DFT results

[PBE0-D3(BJ)//ωB97X-D3(BJ)] the gas-phase dissociation HfCl3(OSiMe3) → HfCl3 + OSiMe3 (remark: not checked against measurements): ΔE_diss(0 K) = 6.04 eV
[rev-vdW-DF2] Si-terminated NbSi₂(101̄2) with one Nb atom 4.1 Å below the surface replaced by N, N displaced from the lattice site after relaxation (remark: this method missed its lab check on pure metals): ΔE for host + NH₃(g) → host with N in place of one Nb + 3/2 H₂(g) + Nb(s) = 4.96 eV
[rev-vdW-DF2] Ir(CH₂CHCH₂)(CO)₃(ads) on Ir(211) (remark: this method missed its lab check; some starts fell apart, so it may be short-lived): E_ads (negative if bound) = -3.98 eV, formation energy taking Ir(s), CH₄(g), H₂O(g) and H₂(g) as the reference states = 5.73 eV
[RPBE + harmonic transition-state theory on rescaled r2SCAN geometries and vibrations] Ru [No. 194], interstitial Br (Brᵢ) diffusion, direction of minimum diffusion coefficient: [001] (remark: not checked against measurements; the small cell strains the interstitial, raising its energy; the small cell strains the saddle, raising its energy; most of the impurity would be trapped at vacancies, so a measured diffusivity would be lower): log₁₀[D(100 °C)/(m² s⁻¹)] = -18.3, log₁₀[D(400 °C)/(m² s⁻¹)] = -12.8, log₁₀[D(800 °C)/(m² s⁻¹)] = -10.4, effective activation energy of diffusivity, −k_B d(ln D)/d(1/T), at 400 °C = 0.90 eV, log10 of the diffusion pre-exponential factor D_0 (m²/s) at 400 °C = -6.1
[ωB97X-D3(BJ)] gaseous InF3(PMe3)⁻, doublet, anion of: trifluoro(trimethylphosphine)indium: zero-point vibrational energy (ZPVE) = 3.224 eV
[HSE] Σ53 (720)[001] symmetric tilt grain boundary in diamond-cubic Si (remark: from thin grains and few k-points, so it can be tenths of an eV off): computed band gap = 1.29 eV, E_HOMO − E_VBM,bulk = -0.15 eV, lowest unoccupied level minus the bulk CBM = 0.00 eV
[one-shot HSE06 on r2SCAN+rVV10 orbitals and geometries] free-standing HfO₂ slab (parent phase: monoclinic P21/c, orientation: (1̄11), cation layers: 6), bare, doped with 1 La for Hf and 1 F for O per 44 Å² cell, dopants in the middle layers (remark: not checked against measurements; the k-mesh can miss a band edge): ionisation energy on the higher-vacuum-level side = 7.57 eV, IP (surface with the lower vacuum level) = 7.14 eV, E_vac − E_CBM at the surface with the higher vacuum level = 2.57 eV, depth of the conduction band minimum below the lower of the two surface vacuum levels = 2.14 eV, computed band-gap energy (counting any surface states) = 5.00 eV
[ωB97M-V/C-PCM//B3LYP-D4] aqueous cleavage of the Si-O bond of Si(OSi(OH)3)(OH)2-OSi(OH)3 (a cluster model of SiO2) by water, neat H₂O, associative path, 3 added explicit H₂O (remark: this method missed its lab check; in ωB97M-V/SMD it lies below a neighboring minimum, so is no barrier from that side; a structure keeps a stray imaginary mode): Gibbs free energy of TS3 (Si-O bond cleavage) relative to the separated reactants at 25 °C = 66.0 kJ mol⁻¹
[DFT-LDA] 180°-twisted heterobilayer of HfS₂ atop ZrS₂ sliding from the stacking sequence AbC AcB to AbC BaC, atomic planes listed from the bottom, A/B/C for anions, layers strained to share one in-plane unit cell (remark: not checked against measurements): lattice constant = 3.585 Å, change in electrostatic potential difference across the slab (vacuum above minus vacuum below) = -139.8 mV, switchable 2D sheet polarization (half the size of the change in dipole per area normal to the plane) = 0.619 pC/m, sliding barrier (out of AbC AcB stacking) = 12.47 meV per unit cell, sliding barrier per area (out of AbC AcB stacking) = 1.120 meV/Å², sliding barrier (out of AbC BaC stacking) = 8.60 meV per unit cell
[r²SCAN] P42/nmc Hf₀.₅Zr₀.₅O₂ containing 12.5 cation% La, 6.25 cation% Si and compensating vacancies on 3.12% of O sites, stress-free, Hf₁₃Zr₁₃La₄Si₂O₆₂ SQS supercell, one configuration (remark: not checked against measurements; the tetragonal cell is distorted, and is tetragonal only on average): minimum pseudocubic lattice parameter = 5.150 Å, length of the middle pseudocubic axis = 5.205 Å, longest pseudocubic axis = 5.206 Å
[PBE0-D3(BJ)//ωB97X-D3(BJ)] Mn(CO)₅ + I channel of gas-phase MnI(CO)₅ dissociation (remark: not checked against measurements): ΔE_diss(0 K) = 2.24 eV
[RPBE//rev-vdW-DF2] the reaction W(CH3)3* → W(CH3)2* + CH3* on W(110): transition-state energy relative to the adsorbed reactant = 0.22 eV
[HSE06 on r2SCAN+rVV10 geometries] a free-standing (-101) film of 8 cation layers cut from monoclinic (P21/c) HfO2, with 1 × (O replaced by 2 F) on each face per 35 Å² cell (remark: not checked against measurements; the k-mesh can miss a band edge): ionisation energy (mean of both faces) = 9.54 eV, electron affinity E_vac − E_C (avg. of both sides) = 3.71 eV, computed band-gap energy (counting any surface states) = 5.83 eV
[r2SCAN+rVV10] one Ag atom on free-standing monolayer h-BN with a single B vacancy, at 2% biaxial tension (remark: this method missed its lab check): adsorption energy at the most stable site, relative to the isolated atom (positive = bound) = 3.84 eV, ΔE_TS for atom permeation, referenced to the gas-phase atom = -2.62 eV, adsorption energy at the most stable site relative to bulk Ag, negative if more stable than the bulk = -0.67 eV, E_f of the penetration transition state (μ_Ag = bulk Ag) = 0.54 eV, energy of the lowest-energy site referenced to the adatom on the pristine sheet = -3.53 eV, saddle-point energy for permeation through the sheet, relative to an adatom on the pristine sheet = -2.32 eV
[HSE06 ΔSCF on r2SCAN geometries] amorphous indium gallium zinc oxide with an atomic ratio of In:Ga:Zn = 3:1:1, O atom (of those within 4 Å) whose 1s level changes most at an O vacancy holding one H (charge -1; with two electrons trapped on metals) (remark: not checked against measurements; a learned potential made the glass; most sites may ionize in a larger cell; some sites include a lasting rearrangement of the glass; most sites are probably less stable than at charge +1): O 1s ΔBE spread (1σ over 9 sites) = 0.53 eV
[r²SCAN] ZnO, Ta atom occupying a Zn lattice site, charge state +3: Ta–O distance to the 4 nearest O neighbors = 1.87 Å, harmonic tantalum–oxygen stretch constant for the 4 closest oxygen atoms = 24.9 eV/Å²
[transition-state theory on ωB97M-V//r2SCAN+rVV10] amorphous Ta₂O₅ with 4.7×10¹⁴ OH/cm², tricarbonyl(trimethylenemethane)ruthenium adsorbed on a full inhibitor layer of trimethoxy(propyl)silane (bound by Si(nPr)(OMe)3 + H* → SiC5H13O2* + CH4O; 1.6 per nm²), 1.27 nm² surface unit cell, gas-phase pressure of 10 Pa (remark: not checked against measurements; one patch of a glass that a learned potential made; the slab has a lower form; with estimated vibrations): log10 of the fractional coverage of physisorbed or chemisorbed intact molecules in equilibrium with the gas at 250 °C, not counting reactions = -7.5
[PBEsol (partly with r2SCAN force constants) + T-matrix and Boltzmann transport] wurtzite BeO [No. 186], Mg atom occupying a Be lattice site, -2 charge state, 1 × 10²⁰ defects per cm³, excluding phonon scattering by free carriers (remark: the same calculation in r2SCAN missed its lab check on dopants that give free carriers; the defect's scattering is probably a little low): κ_lat perpendicular to c at room temperature = 91.6 W/m-K, κ_ph(300 K) along c = 109 W/m-K
[rev-vdW-DF2] Al(CH₃CH(CH₂)CH₃)2Cp(ads) on aluminum/nickel-terminated NiAl(110) (remark: some starts fell apart, so it may be short-lived): shortest Al-Ni distance (adsorbate Al, surface Ni) = 2.54 Å, minimum Al-Al bond length between adsorbate and surface = 3.01 Å, shortest C-Ni distance (adsorbate C, surface Ni) = 2.31 Å, shortest C-Al distance (adsorbate C, surface Al) = 2.44 Å, longest Al–C bond in the adsorbed species = 2.33 Å, max. C-C bond length (adsorbate) = 1.54 Å
[ωB97M-V//PBE0-D3(BJ)] gas-phase reaction [SiH2]2 → 2 SiH2 (remark: not checked against measurements): ΔH_diss at 298 K = 234.8 kJ mol⁻¹, ΔG (298 K, 1 bar) = 192 kJ mol⁻¹, ΔG (500 K, 1 bar) = 163 kJ mol⁻¹, ΔG (700 K, 1 bar) = 135 kJ mol⁻¹
[r²SCAN] low-density a-InGaZnO₄ model with ρ = 4.75 g·cm⁻³, O atom (bonded to 1 In, 1 Ga and 1 Zn; to 2 In, 1 Ga and 1 Zn without the defect; 2.68 Å from the defect) at interstitial H (charge -1; as a hydroxyl; nearest metals Ga at 2.5 Å, Zn at 2.5 Å, Ga at 2.9 Å, Zn at 2.9 Å and Zn at 3.2 Å) (remark: such values missed their lab check; a learned potential made the glass; metals trap two of the electrons, and in HSE06 such forms are almost never as stable as charge +1; includes a lasting rearrangement of the glass): ¹⁷O quadrupole coupling constant (C_Q) = 4.78 MHz, electric field gradient asymmetry parameter = 0.40
[ωB97M-V//PBE0-D3(BJ)] gas-phase reaction SiH3(Me-amd) → SiH3 + Me-amd, Me-amd: N,N'-dimethylacetamidinato (remark: not checked against measurements): bond dissociation enthalpy at 298 K = 387.7 kJ mol⁻¹, ΔG (298 K, 1 bar) = 337 kJ mol⁻¹, ΔG (500 K, 1 bar) = 302 kJ mol⁻¹, ΔG (700 K, 1 bar) = 266 kJ mol⁻¹
[PBE0-D3(BJ) on r2SCAN+rVV10 geometries] Si-rich a-SiN:H with 13 at.% H (Si₅₂N₅₆H₁₆ model), reaction Si-N + H2 → Si-H + H-N of one molecule with one Si-N bond, attack at the Si of one SiN4 unit, 1.75 Å bond taken as typical, leaving N shared by 3 Si at 125° and 127° to this bond (remark: not checked against measurements; the glass is a bond-switching model): energy of the pre-reaction complex relative to the gas-phase molecule and the bare glass = -0.19 eV
[scalar-relativistic Hartree-Fock] single gas-phase pair of neutral In and Sb atoms, pair energy minus the sum of the isolated-atom energies, lowest state found (remark: not checked against measurements): interatomic potential at 0.8 Å = 719.4 eV, interatomic potential at 0.9 Å = 462.3 eV, interatomic potential at 1 Å = 296.2 eV, interatomic potential at 1.1 Å = 188.5 eV, interatomic potential at 1.2 Å = 121.0 eV, interatomic potential at 1.3 Å = 78.75 eV
[r2SCAN+rVV10] HNMe2 adsorbed on Si0.5Ge0.5(100), with OH on each dimer's Si and H on its Ge, on alternate sides of the row, coverage 0.82 per nm², intact (remark: one random arrangement of the alloy): minimum H-bond length, surface O-H···N (H···acceptor distance) = 1.59 Å, largest change in C-N bond length on adsorption = 0.011 Å
[r2SCAN+rVV10 with HSE06 band edges] hexagonal CdS, Fe interstitial, under the most favourable growth conditions for the dopant, Δμ_Fe = 0 eV relative to the elemental phase (remark: a lower state may be missing; not checked against measurements): ΔE_f(q = +2) with the Fermi energy at the VBM = -0.91 eV, ΔE_f(q = +1) with the Fermi energy at the VBM = 0.41 eV, defect formation energy at mid-gap = 1.32 eV
[HSE] hafnon (HfSiO₄), N–vacancy defect pair (N_{O}–V_{O}), charge +2, spin 1/2, about Cs symmetry, nucleus: O with 1 Si at 1.63 Å and 2 Hf at 2.14 to 2.19 Å, 2.95 Å from the atom with the most spin, mean of 2 alike (remark: the sign means little, as η is near 1): oxygen-17 quadrupole coupling constant (QCC) = -2.67 MHz, asymmetry parameter η = 0.96
[PBE0-D3(BJ)//ωB97X-D3(BJ)] gaseous Co2(CO)8, name: dicobalt octacarbonyl (remark: not checked against measurements; the double hybrid and the other functionals disagree): adiabatic IP (cation undergoes rearrangement) = 7.33 eV, vertical electron affinity (VEA) = 1.44 eV, adiabatic electron affinity EA_ad (anion undergoes rearrangement) = 2.19 eV
[ωB97M-V//ωB97X-D3(BJ)] gas-phase dissociative electron attachment e⁻ + Ni(CO)3(SMe2) → Ni(CO)3⁻ + Me2S (remark: not checked against measurements): reaction threshold energy from thermochemistry at 0 K = -0.15 eV
[r2SCAN+rVV10] clean (110) facet of Mo, reaction [C4H4N]* + Mo(CO)6 → [C4H4N]Mo(CO)5* + CO at a full inhibitor layer of pyrrole (bound by pyrrole → C4H4N* + ½ H2; 4.6 per nm²), 1.54 nm² supercell (remark: not checked against measurements): transition-state level, with the zero of energy at the separated reactants = 0.43 eV, activation barrier from the adsorbed state = 1.03 eV, final-state energy with products adsorbed, relative to reactants at infinite separation = -0.10 eV, ΔE_r for non-interacting reactants going to non-interacting products = -0.08 eV
[vdW-DF2] NiCp2 adsorbed on bare RuAl(110), molecularly adsorbed at 1.00 per nm² (remark: the same calculation in r2SCAN+rVV10 missed its lab check; partly dissociated, with a bond stretched by over 18%): adsorption energy E_ads (negative = exothermic) = -1.63 eV
[TASK] V2AlC MAX phase [P63/mmc] (remark: not checked against measurements): areal ballistic conductance for transport normal to the (0001) plane = 0.331 ×10¹⁵ S/m², areal ballistic conductance for transport normal to the (101̄0) plane = 0.762 ×10¹⁵ S/m², areal ballistic conductance for transport normal to the (112̄0) plane = 0.760 ×10¹⁵ S/m², areal ballistic conductance for transport normal to the (101̄1) plane = 0.753 ×10¹⁵ S/m², orientation-averaged ballistic conductance per unit area = 0.649 ×10¹⁵ S/m²